DFT results

InTe, 2D sheet; PET-OMAD-S (machine-learned potential); average two-dimensional elastic modulus E_2D 40.32 N/m
Cd5PbS2Se4 (Cm), -0.75% uniaxial strain along [010]; r²SCAN; a-axis lattice constant 18.95 angstrom; b-axis lattice constant 4.275 angstrom; cell parameter along the c axis 8.741 angstrom; density 5.476 g cm⁻³; mean distance to the closest neighbouring atom 2.617 angstrom; minimum first-shell coordination distance d_min of Cd 2.523 angstrom
zinc-blende SiGe, -1.5% biaxial strain in the (001) plane; GGA-PBEsol; strain energy E_s 4.796 meV/atom; average in-plane normal stress (+ tensile, − compressive) -2.389 GPa
orthorhombic PbCsBr3 (Pnma), +2% uniaxial strain along [100]; GGA-PBE; computed E_g (direct) 2.993 eV